Calculated properties

Compound  Space group  System  Method  Remark  Result
Cd(ClO$_4$)$_2$  Pa$\bar{3}$, no. 205  -  DFT-HSE06  -  heat of formation -0.1 eV/atom
KCaBiF$_6$  Cmcm, no. 63  -  DFT-r2SCAN  -  net magnetic moment μ 0.0 Bohr magnetons per atom
ScGe2VSe6  F222  (102) surface  r2SCAN+rVV10  -  specific surface energy 0.4 J/m²
Ti2Nb2W2HgBi  Cmcm  -  DFT-r2SCAN  -  heat of formation -0.1 eV/atom
LaRu$_2$AsN(112)  Cmcm, no. 63  -  DFT-r2SCAN  -  specific surface energy 1.1 J/m²
Li$_3$Ni$_2$Al$_3$O$_8$  C2/m, no. 12  neutral oxygen vacancy  r2SCAN+U  -  change in net spin moment caused by a single vacancy 0.00 μB
Hf$_{18}$Te$_{17}$  P4mm, no. 99  -  r2SCAN+D3  -  volumetric mass density 10.07 g/cm3; decomposition energy ΔE$_d$ (compound minus competing phases) 53 meV atom⁻¹; N(E$_F$) 0.72 per eV per atom
Mg$_3$HfSn$_4$I$_{18}$  C2, no. 5  -  DFT-HSE06  -  calculated electronic band gap 2.3 eV
La$_{23}$TcO$_{24}$(O$_2$)$_{12}$  Pm, no. 6  -  DFT-r2SCAN  the magnetic order is undecided  net magnetic moment μ 0.1 Bohr magnetons per atom
Pm$_{31}$MgN$_{31}$S  I4mm, no. 107  -  DFT-HSE06  4f levels left out  calculated electronic band gap 0.8 eV
RhIrB2  P-6m2  slab: large  DFT-r2SCAN  -  *H$_2$O adsorption energy ΔE from r2SCAN -0.60 eV
Cs$_4$Ta$_2$Ni$_3$Zn$_2$As$_7$  P$\bar{4}$m2, no. 115  -  r2SCAN+rVV10  -  heat of formation -0.5 eV/atom
Ni$_9$IrGe$_2$  Cmmm, no. 65  -  DFT-r2SCAN  -  bulk modulus B$_0$ 214 GPa
Gd$_2$TaSnC$_2$  P6$_3$/mmc, no. 194  -  DFT-r2SCAN  -  rigidity modulus 79 GPa; elastic modulus (E) 195 GPa
HgIn4Te3  P2/c  (10-1) surface  RPBE  relaxed again to a volume 15% larger than its try's  ΔE_O (RPBE) 0.98 eV; CO adsorption energy using the revised PBE functional of Hammer, Hansen and Nørskov -0.02 eV; RPBE ΔΔE_ads (O − CO) 1.01 eV
NaCo4GeO10  C2/m  -  DFT-r2SCAN  -  heat of formation -1.3 eV/atom
K$_3$TlNbO$_3$F$_3$  I4mm, no. 107  potassium vacancy  the study of a defect (r2SCAN+rVV10, against HSE06's band edges)  -  defect formation energy (DFE) with E$_F$ at the center of the band gap, under defect-favoring growth conditions 0.60 eV
full-Heusler Fe$_2$TiSi(110)  -  -  RPBE  -  ΔE_N (RPBE) -1.62 eV
CdSiAs$_2$  Pna2$_1$, no. 33  carriers: holes  DFT-HSE06  -  smallest principal hole effective mass (HSE06) 0.16 m_0; largest eigenvalue of the HSE06 hole effective mass tensor 0.95 m_0; assured hole density-of-states effective mass (HSE06) 0.43 m_0; valence band complexity factor N$_v$*K* from HSE06 1.3; assured HSE06 complexity factor for holes 1.3; smallest HSE06-calculated vertical energy distance from the hole band to the next band near the VB edge 0.09 eV
Zr$_3$NbN$_4$  Cmmm, no. 65  -  DFT-r2SCAN  -  rigidity modulus 160 GPa; elastic modulus (E) 402 GPa
ScTa4Ge3  I4/mcm  -  DFT-r2SCAN  -  heat of formation -0.4 eV/atom
PdTiTa2(PO4)6  R3  -  r2SCANh  -  net magnetic moment μ 0.0 Bohr magnetons per atom
orthorhombic perovskite LaYO$_3$  -  -  DD-r2SCANH with spin-orbit coupling  -  DD-r2SCANH minimum direct gap minus fundamental gap 0.02 eV
Sr8Al12AsO24I  P-43m  -  DFT-HSE06  -  calculated electronic band gap 2.2 eV
TiMoTe  I4/mmm, no. 139  -  DFT-r2SCAN  -  heat of formation -0.2 eV/atom
MgHg10TcSe4S8  P1  -  r2SCAN+rVV10  -  heat of formation -0.3 eV/atom
MnFe3AuN4 (0001)  R3m  slab: large  RPBE  -  COOH adsorption energy using the revised PBE functional of Hammer, Hansen and Nørskov -0.31 eV; HCOO adsorption energy using the revised PBE functional of Hammer, Hansen and Nørskov -0.26 eV; DFT-RPBE adsorption energy of COOH relative to that of HCOO -0.04 eV
Ag$_2$CdSiO$_4$  Pc, no. 7  -  r2SCAN+rVV10  -  rigidity modulus 13 GPa; elastic modulus (E) 38 GPa
Cs$_2$Ag$_3$Cu$_3$Ge$_8$Si$_6$S$_{24}$  R3, no. 146  -  r2SCAN+rVV10  -  net magnetic moment μ 0.0 Bohr magnetons per atom
KNa$_3$SiO$_4$  P$\bar{1}$, no. 2  -  DFT-HSE06  -  calculated minimum vertical gap between the valence and conduction bands 5.17 eV
Sc$_4$SbS$_3$  P6$_3$/mmc, no. 194  -  DFT-r2SCAN  -  bulk modulus B$_0$ 95 GPa
AgScSnSe$_2$S$_2$  Imma, no. 74  -  r2SCAN+rVV10  -  calculated minimum vertical gap between the valence and conduction bands 0.14 eV